First-principles data

We ran PBEsol on a (110)-oriented ordered W0.5Mo0.5Si2 surface in C2/m (5.9-Å-thick slab) and found that its mean distance to the nearest neighbour is 2.523 Å, its distance between the film's outermost nuclei is 4.626 Å and its shortest distance between two atoms is 2.506 Å.

We ran PBEsol on a (001) film of Mg2Zn (about 14 Å thick, with Cd for the outermost Mg) and found that its mean distance to the nearest neighbour is 2.761 Å, its height between the outermost atoms is 12.50 Å and its distance from a replaced site to the nearest atom of the rest of the film is 2.831 Å.